Computed values

At the r²SCAN+rVV10 on rescaled r²SCAN geometries level, C at a vacancy trap on the N sublattice of cubic NW (space group Pm$\bar{3}$m, No. 221) (C in 4-fold W coordination) (remark: not checked against measurements) shows a vacancy trapping energy of interstitial carbon neglecting zero-point energy (positive when trapping is favorable) of 1.13 eV and an energy released when the vacancy captures an interstitial C atom (positive if exothermic, with r²SCAN zero-point correction) of 1.12 eV.